Simulation summary

Formula	Space group	Case	Functional	Remark	Seebeck coefficient at 300 K (doping 1e+18 per cm³) [μV/K]	Seebeck coefficient at 300 K (doping 1e+19 per cm³) [μV/K]	Seebeck coefficient at 300 K (doping 1e+20 per cm³) [μV/K]	Seebeck coefficient at 300 K (doping 1e+21 per cm³) [μV/K]
Ca₂Sb	I4/mmm, no. 139	electron carriers	HSE06 + spin-orbit coupling	-	-514	-317	-132	-32
InMgSm	P-62m, no. 189	electron carriers	HSE	-	-11	-11	-10	-15
hexagonal Y₂O₂S	-	holes in the valence band	r²SCAN + spin-orbit coupling	-	597	400	217	70
CuY₃O₆	P-1, no. 2	holes in the valence band	HSE06 + spin-orbit coupling	-	697	499	300	100
PtCa₂O₄	Cmmm, no. 65	holes in the valence band	r²SCAN + spin-orbit coupling	-	632	434	242	87
AgBO₂	I-42d, no. 122	holes in the valence band	HSE06 + spin-orbit coupling	-	706	509	316	162
SrAl₂P₄O₁₄	P-1, no. 2	electron carriers	r²SCAN + spin-orbit coupling	-	-435	-242	-86	-21
KNaTe	Pnma	holes	r²SCAN + spin-orbit coupling	-	542	348	180	58
InTe	R3m, no. 160	electron carriers	HSE06 + spin-orbit coupling	-	-430	-241	-89	-30
BaCO3	R3m	electrons	HSE06 + spin-orbit coupling	-	-546	-349	-164	-40
Pd₃Si	Pnma, no. 62	holes in the valence band	r²SCAN + spin-orbit coupling	The undoped crystal's own electrons and holes change the coefficient by 10 μV/K or more up to 10²¹ per cm³ at 300 K, up to 10²¹ at 600 K and up to 10²¹ at 900 K, and the second set's often at heavier doping and lower temperature too. Those values, of which some even have their sign reversed, hang on the overlap, and on giving electrons and holes the same relaxation time	-7	-7	-7	5
SrLaAlS4	P21/m	holes	HSE06 + spin-orbit coupling	-	548	352	169	32